Calculations on HfCrPd6 [P4/mmm] with PBEsol+SOC yield a density of states within about 0.2 eV of the Fermi level of 0.871 states/eV per atom, a largest spin moment on one atom of 2.957 μB and a largest orbital moment on one atom, in size of 0.029 μB.